formula	space group	functional	remark	result
SnS containing 10^18.46 Na atoms/cm³, grown at 250 °C and anion richness 1 (0 = anion-poor, 1 = anion-rich)	-	r²SCAN	an upper limit	log₁₀ of the concentration of compensating charges in cm⁻³ 12
AlKTe2	#15	r²SCAN+rVV10	-	mean atomic volume 35.1 A^3/atom
AlBa3N3	#176	r²SCAN	-	mean atomic volume 23.2 A^3/atom
HfH2P2O6	#14	r²SCAN+rVV10	-	ρ_calc 3.48 g/cm^3; formation energy with respect to competing phases 20 meV atom⁻¹; cohesion energy 5.57 eV per atom